DFT results

When Na3Au(S2O3)2·2H2O (P2_1/c) is calculated with r2SCAN shifted to the HSE06 gap, the refractive index at long wavelengths is 1.77, the electronic permittivity is 3.12, the refractive index at 589 nm is 1.81, the birefringence at long wavelengths is 0.108, the birefringence at 589 nm is 0.122 and the Abbe number is 28.

We ran r2SCAN shifted to the HSE06 gap on barium zinc tantalate (Ba3ZnTa2O9) (P-3m1) and found that its refractive index at long wavelengths is 2.06, its electronic permittivity is 4.26, its refractive index at 589 nm is 2.11, its birefringence at long wavelengths is 0.014, its birefringence at 589 nm is 0.016 and its Abbe number is 36.

We ran r2SCAN+rVV10 shifted to the HSE06 gap on ordered AlSBr0.5Cl0.5 (Cm) and found that its refractive index at long wavelengths is 1.93, its electronic permittivity is 3.72, its refractive index at 589 nm is 1.97, its birefringence at long wavelengths is 0.077, its birefringence at 589 nm is 0.081 and its Abbe number is 32.

When K3 Pr3 S8 Zr1 (R-3m) is calculated with r2SCAN+rVV10 shifted to the HSE06 gap, the refractive index at long wavelengths is 2.23, the electronic permittivity is 4.95, the refractive index at 589 nm is 2.37, the birefringence at long wavelengths is 0.178, the birefringence at 589 nm is 0.236 and the onset of direct absorption at 1 per μm is 3.16 eV.

We ran r2SCAN+U shifted to the HSE06 gap on FeP4O12 (P21) and found that its refractive index at long wavelengths is 1.92, its electronic permittivity is 3.67, its refractive index at 589 nm is 1.39, its birefringence at long wavelengths is 0.658, its birefringence at 589 nm is 0.819 and its onset of direct absorption at 1 per μm is 1.42 eV.

When molybdenum dioxide (MoO2) (Fm-3m) is calculated with r2SCAN+U shifted to the HSE06 gap, the refractive index at long wavelengths is 2.60, the electronic permittivity is 6.75, the refractive index at 589 nm is 2.72, the Abbe number is 18, the onset of direct absorption at 1 per μm is 3.59 eV and the calculated onset above band gap is 0.98 eV.

We ran r2SCAN+rVV10 shifted to the HSE06 gap on Ag1 Br1 Cl3 Tl2 (Amm2) and found that its refractive index at long wavelengths is 2.40, its electronic permittivity is 5.74, its refractive index at 589 nm is 2.14, its birefringence at long wavelengths is 0.639, its birefringence at 589 nm is 0.234 and its onset of direct absorption at 1 per μm is 1.16 eV.

When Ac3 Br1 O4 (Cmcm) is calculated with r2SCAN shifted to the HSE06 gap, the refractive index at long wavelengths is 1.89, the electronic permittivity is 3.59, the refractive index at 589 nm is 1.93, the birefringence at long wavelengths is 0.002, the birefringence at 589 nm is 0.001 and the Abbe number is 39.